Calculated properties

| Compound | Space group | System | Functional | Remark | Result |
|---|---|---|---|---|---|
| Ti<sub>5</sub>NbAl<sub>6</sub> | #71 | (001) face, 11.9 Å thick | PBEsol | - | mean density of states in a window of roughly ±0.2 eV centred on E<sub>F</sub> 0.802 states/eV per atom |
| YPd<sub>2</sub>Ga | #62 | (110) face, 7.6 Å thick | r2SCAN | - | mean density of states in a window of roughly ±0.2 eV centred on E<sub>F</sub> 0.483 states/eV per atom |
| U<sub>2</sub>Ir<sub>2</sub>Sn | #127 | - | HSE06 | - | mean density of states in a window of roughly ±0.2 eV centred on E<sub>F</sub> 0.523 states/eV per atom; spin polarisation of the electronic states near the Fermi level 26.22 %; maximum spin magnetic moment on a single atom 1.901 μ_B |
| Hf<sub>4</sub>AuGaN<sub>2</sub> | #187 | (11-20) face, 8.0 Å thick | vdW-DF2 | doubtful: the k-mesh, or the interpolation on it, may be too coarse | mean density of states in a window of roughly ±0.2 eV centred on E<sub>F</sub> 0.642 states/eV per atom |
| Hf<sub>3</sub>Si<sub>2</sub> | #127 | (100) face, 17.4 Å thick | LDA | - | mean density of states in a window of roughly ±0.2 eV centred on E<sub>F</sub> 0.811 states/eV per atom |
| AgIn<sub>8</sub> | #139 | (100) face, 14.7 Å thick | r2SCAN+rVV10 | doubtful | mean density of states in a window of roughly ±0.2 eV centred on E<sub>F</sub> 0.402 states/eV per atom |
| YAsO | #44 | - | LDA | - | mean density of states in a window of roughly ±0.2 eV centred on E<sub>F</sub> 0.184 states/eV per atom |
| Ba2SrMg | P4mm | (110) surface, 15.0 Å film | r2SCAN | - | mean density of states in a window of roughly ±0.2 eV centred on E<sub>F</sub> 1.367 states/eV per atom |